DFT results

Formula; Case; Method; Remark; Enthalpy barrier at 298 K with respect to the free reactants on the doublet potential energy surface [kJ mol⁻¹]
gas-phase abstraction Ru(dmpd)2 + OH → Ru(CH3C(CH2)CHC(CH2)CH2)(dmpd) + H2O; dmpd: 2,4-dimethylpentadienyl; PW6B95-D3(BJ)//ωB97X-D3(BJ); the same calculation in ωB97M-V missed its lab check on activation energies; -14.8